Calculated properties

According to DFT-PBEsol, VRh4Pt4 in I4/mmm has a DOS near EF (about ±0.2 eV) of 0.862 states/eV per atom.
At the DFT-HSE06 level, a (010)-oriented surface of monoclinic Ca3 Ga4 Ni2 in C2/m (4.3 Å film) shows a DOS near EF (about ±0.2 eV) of 0.422 states/eV per atom.
According to DFT-HSE06, a (100)-oriented surface of monoclinic Pb3 Se2 Sn2 Te3 in C2/m (6.4 Å film) (remark: doubtful: it includes the strain energy of another functional's geometry) has a surface formation energy of 0.36 J m⁻².
At the DFT-HSE06 level, Te replacing Sb in rhombohedral Al7 P4 Sb3 in R3 (1 in 12) shows a calculated largest energy gap near the Fermi level of 1.804 eV and a calculated occupied-unoccupied gap of 0.000 eV.
According to vdW-DF3-opt2, the (100) surface of La4Ag3Sn in I4/mmm (13.5 Å film) (remark: doubtful: it includes the strain energy of another functional's geometry) has a surface formation energy of 0.90 J m⁻².
At the DFT-r2SCAN level, a (010)-oriented surface of monoclinic Cu1 La1 Pd1 Sn2 in P2_1/m (8.9 Å film) shows an average nearest-neighbor distance of 2.745 Å, an extent of the slab's atomic coordinates along the surface normal of 7.215 Å and a min. internuclear distance of 2.573 Å.
At the optB88-vdW level, monoclinic As2 Ba5 in C2/c shows a DOS near EF (about ±0.4 eV) of 0.961 states/eV per atom.
According to DFT-HSE06, Li replacing Mg (next to 12 Mg) in cubic Mg7 Sb1 in Fm-3m (1 in 28) has a DOS near EF (about ±0.4 eV) of 0.323 states/eV per atom.
At the vdW-DF2 level, a (110)-oriented surface of monoclinic Co3 Pt4 W2 in C2/m (10.3 Å film) shows a DOS near EF (about ±0.2 eV) of 1.006 states/eV per atom, a spin polarization around the Fermi energy of -24.57 % and a maximum atom-resolved spin moment of 1.212 μB.
At the DFT-PBEsol level, HfTi4N5 in Immm shows a lowest Γ-point phonon frequency excluding acoustic modes (imaginary reported as negative) of 147.0 cm⁻¹.
According to DFT-PBEsol, monoclinic Ca1 O8 Ti2 W1 in C2/m has a calculated band gap of 2.01 eV.
According to DFT-PBEsol, a neutral Sr vacancy (site 2 of 2) in orthorhombic Bi3 Sr2 in Pnna (40-atom cell, Bi-rich) (remark: doubtful) has a formation energy E_f of 0.96 eV.
At the DFT-r2SCAN level, monoclinic Co1 Fe6 Mn6 Ni2 in Cm (remark: doubtful: the cell isn't fully relaxed) shows a magnetic moment per atom of 2.79 μB/atom.
According to DFT-HSE06, V2CoRu in P4/mmm has a calculated band gap of 0.00 eV.
According to DFT-PBEsol, the (10-11) surface of MgFe6Ge4 in R-3m (12.6 Å film) has a magnetic moment per atom of 0.87 μB/atom.
At the DFT-r2SCAN level, Ca replacing Sr in tetragonal Ba1 O6 Sc2 Sr2 in I4/mmm (1 in 6) shows a substitutional energy of 0.26 eV.